DFT results

We ran r2SCAN+rVV10 on K₂GeH₆ (space group #225) and found that its formation energy is -0.10 eV/atom.